| crystal | space group | method | remark | result |
|---|---|---|---|---|
| Ca2SeF2 | I4/mmm, no. 139 | GLLB-SC | - | directionally averaged hole effective mass (harmonic mean) 0.746 mₑ |
| ordered Cd0.2Zn0.8Te | P3m1, no. 156 | AM05 | - | directionally averaged hole effective mass (harmonic mean) 0.296 mₑ |
| stannite-type Cu2ZnSiS4 | - | vdW-DF2 | - | directionally averaged hole effective mass (harmonic mean) 0.499 mₑ; isotropic shear modulus μ (Hill approximation) 31.26 GPa; Hill Young's modulus E_H 80.41 GPa; second-order elastic constant C11 90.12 GPa; second-order elastic constant C12 49.61 GPa |
| TeSe3O | P1, no. 1 | AM05 | - | directionally averaged hole effective mass (harmonic mean) 1.246 mₑ |
| HfZrTi2S8 | P3m1, no. 156 | rev-vdW-DF2 | doubtful: the gap is so narrow that the bands may be inverted | directionally averaged hole effective mass (harmonic mean) 0.719 mₑ |
| PbHg2ZnTeS3 | Pmm2, no. 25 | PBEsol | - | directionally averaged hole effective mass (harmonic mean) 0.445 mₑ; highest Γ-point phonon frequency of the simulation cell 302.6 cm-1; mixing enthalpy with respect to Pmm2 PbHg2ZnTe4 and Pmm2 PbHg2ZnS4 -3.277 meV atom⁻¹ |
| Mg2Zn4Se5Te | P3, no. 143 | r2SCAN | - | directionally averaged hole effective mass (harmonic mean) 0.382 mₑ; highest Γ-point phonon frequency of the simulation cell 289.5 cm-1 |
| LiInS2 | R3m, no. 160 | mTASK | - | directionally averaged hole effective mass (harmonic mean) 1.104 mₑ |
| BaCdO2 | R-3m, no. 166 | HLE16 | - | directionally averaged hole effective mass (harmonic mean) 1.219 mₑ |
| GeSbSe3 | R-3, no. 148 | HSE06+D3(BJ) | - | directionally averaged hole effective mass (harmonic mean) 0.243 mₑ |
| Cs2PbI4 | C2/m, no. 12 | PBEsol | - | directionally averaged hole effective mass (harmonic mean) 1.434 mₑ; isotropic shear modulus μ (Hill approximation) 7.11 GPa; Hill Young's modulus E_H 18.17 GPa; VRH Poisson's ratio 0.278; polycrystalline longitudinal sound velocity 2.140 km/s |
| RbScZnCl6 | P312, no. 149 | r2SCAN | doubtful | directionally averaged hole effective mass (harmonic mean) 4.312 mₑ |